Simulation summary

Crystal  Space group  Functional  Sizes of spin moments (with spin-orbit coupling, Cr) [μB]
CrRb2I6  Fm-3m, no. 225  r2SCAN+U+rVV10  3.16